Task: estimate the v2-sregTM result for Ca5 La1 N4 in C2/m.
Answer: calculated band gap 0.00 eV

Q: What does BEEF-vdW give for the (100) surface of ZnTe in Pmmn (8.6 Å film)?
A: The VBM depth below vacuum is 5.63 eV.
As measured, ZnTe (F-43m) has an ionisation energy of 5.79 eV.

Task: estimate the HISS result for Y5CN4 in R-3m.
Answer: calculated band gap 0.00 eV

Task: estimate the HSE06 result for a substitutional tungsten impurity at the molybdenum site in A15 Mo3Ge (16.7% W).
Answer: density of states within about 0.4 eV of the Fermi energy 0.394 states/eV per atom

Task: estimate the r²SCAN result for a neutral palladium vacancy defect (site 3 of 4) in Ca1 Pd9 Zr2 in P4/mmm (24-atom cell).
Answer: density of states within about 0.4 eV of the Fermi energy 0.301 states/eV per atom

Q: What does HSE06 give for the (11-20) facet of Cd1 Pb2 Se4 Sn1 in R3m (8.4 Å film)?
A: The VBM depth below vacuum is 5.03 eV.

Q: What does MACE-MPA-0 (machine-learned potential) give for the (11-20) surface of Cr2MoVN4 in P-6m2 (5.5 Å film)?
A: The specific surface energy is 1.87 J m⁻².

Task: estimate the PBEsol result for a neutral W vacancy (site 1 of 3) in TaW5Mo2 in Pbam (32-atom cell).
Answer: density of states within about 0.4 eV of the Fermi energy 0.557 states/eV per atom